Ce₂O₂S (space group #164) / HSE06 / volume: 19.0 Å^3/atom
Sn₂Pb₂S₂TeSe (space group #6), +1.2% uniaxial strain along [100] / evGW0@r2SCAN / theoretical minimum direct energy gap: 1.426 eV